Calculated properties

Compound & Symmetry & Case & Method & Remark & Result \\
\hline
sillimanite (Al2SiO5) & Pnma & Cr substituting for Si, 1 in 4 & PBE & - & total spin moment per cell 2 μB; highest spin magnetic moment among all atomic sites 1.778 μB \\
Al$_{3}$PAs$_{2}$ & Imm2 & point defect V$_{\mathrm{P}}^{0}$, cell size N$_{atoms}$ = 30 & r2SCAN+rVV10 & - & total spin moment per cell 1 μB; highest spin magnetic moment among all atomic sites 0.105 μB \\
Ge$_{3}$N$_{4}$ (germanium nitride) & I-43d & point defect F$_{\mathrm{i}}^{0}$, cell size N$_{atoms}$ = 28 & PBEsol & doubtful & total spin moment per cell 1 μB \\
ZrTi$_{3}$O$_{8}$ & P1 & point defect Li$_{\mathrm{i}}^{0}$, cell size N$_{atoms}$ = 24 & PBE & - & total spin moment per cell 1.001 μB; highest spin magnetic moment among all atomic sites 0.273 μB \\
3C-gallium phosphide & - & point defect V$_{\mathrm{Ga}}^{0}$, cell size N$_{atoms}$ = 32 & PBE+D3(BJ) & doubtful: the moment doesn't fit the electron count, so bands are partly filled on this k-mesh & total spin moment per cell 1.872 μB; highest spin magnetic moment among all atomic sites 0.130 μB \\
marcasite-type OsP2 & Pnnm & neutral Os-on-P antisite, 24-atom cell & r2SCAN & doubtful: the moment doesn't fit the electron count, so bands are partly filled on this k-mesh & total spin moment per cell 1.259 μB; highest spin magnetic moment among all atomic sites 0.907 μB \\
MgZnO$_{2}$ & R-3m & point defect V$_{\mathrm{Zn}}^{0}$, in-plane biaxial strain of -3%, (0001) orientation (pseudocubic {111}), 28-atom simulation cell & RPBE & doubtful: the moment doesn't fit the electron count, so bands are partly filled on this k-mesh & total spin moment per cell 0.809 μB; highest spin magnetic moment among all atomic sites 0.039 μB \\
BiSb$_{3}$Se$_{3}$Te$_{3}$ & Cm & point defect Br$_{\mathrm{Se}}$ (next to 6 Sb), sublattice concentration 1/9 & SCAN & doubtful & total spin moment per cell 0.029 μB; highest spin magnetic moment among all atomic sites 0.002 μB \\
HfZrSi$_{2}$O$_{8}$ & I-4m2 & point defect V$_{\mathrm{Si}}^{0}$ (site 1 of 2), cell size N$_{atoms}$ = 36 & PBE & - & total spin moment per cell 4 μB; highest spin magnetic moment among all atomic sites 0.905 μB \\
PtPdSe$_{2}$S$_{2}$ & P-1 & point defect Br$_{\mathrm{Se}}$ (next to 2 Pt and 1 Se), 12.5% Br substitution & WC & - & total spin moment per cell 0.926 μB; highest spin magnetic moment among all atomic sites 0.479 μB \\
InAl2GaO6 & R3 & neutral Al vacancy (site 2 of 2), 40-atom cell & r2SCAN+D4 & - & total spin moment per cell 3 μB; highest spin magnetic moment among all atomic sites 0.503 μB \\
MgCd2Zn5O8 & P3m1 & neutral Zn vacancy (site 3 of 5), 48-atom cell & PBEsol & doubtful: the moment doesn't fit the electron count, so bands are partly filled on this k-mesh & total spin moment per cell 1.135 μB; highest spin magnetic moment among all atomic sites 0.262 μB \\
wurtzite cadmium sulfide & - & point defect V$_{\mathrm{Cd}}^{0}$, cell size N$_{atoms}$ = 36 & PBE & doubtful: the moment doesn't fit the electron count, so bands are partly filled on this k-mesh & total spin moment per cell 0.696 μB; highest spin magnetic moment among all atomic sites 0.084 μB \\
GeSiN$_{2}$O & Cm & point defect V$_{\mathrm{Ge}}^{0}$, cell size N$_{atoms}$ = 30 & PBE & - & total spin moment per cell 4.001 μB \\
smithsonite (zinc carbonate) & - & point defect Sb$_{\mathrm{Zn}}$, sublattice concentration 1/8 & PBE+D3 & - & total spin moment per cell 1 μB; highest spin magnetic moment among all atomic sites 0.847 μB \\
MgV$_{2}$O$_{6}$ (magnesium metavanadate) & C2/m & point defect v$_{\mathrm{O}}^{0}$ (2-fold site), cell size N$_{atoms}$ = 27 & LDA & - & total spin moment per cell 2 μB; highest spin magnetic moment among all atomic sites 1.791 μB \\